DFT results

With r²SCAN, we obtain for K substituting for Ti in amorphous Ti$_{35}$Al$_{15}$N$_{50}$ (mean over sites) (remark: not checked against measurements; a learned potential made the glass) a substitutional energy with respect to bulk potassium and bulk titanium of 3.52 eV.
Calculations on C2/m β-Ga$_{2}$O$_{3}$ as a free-standing (100) film of 6 cation layers (indexed on a 12.2 × 3.0 × 5.8 Å cell, 2×1 cell, bare, doped with 2 Zn for Ga and 1 O vacancy per 35 Å² cell, dopants in the second cation layer) with LDA on r2SCAN+rVV10 geometries (remark: the same calculation in r2SCAN+rVV10 missed its lab check) yield a zinc segregation energy relative to the mid-slab position, negative values favorable of -0.032 eV per Zn.
Calculations on interstitial Co in Al8SbAs7 (F-43m) (an ordered alloy) with r²SCAN (remark: a lower state may be missing) yield a N$_{unpaired}$ (q = +1) of 2 and a local magnetic moment on the Co atom in charge state +1, within its PAW sphere of 1.80 μ_B.
Calculations on polar orthorhombic (Pca21) HfO2 with S on 6.25% of the anion sites (stress-free, Hf32O60S4 cell) with GGA-PBEsol (remark: not checked against measurements) yield a polycrystalline bulk modulus in the Hill approximation of 204 GPa and a polycrystalline shear modulus in the Hill approximation of 90 GPa.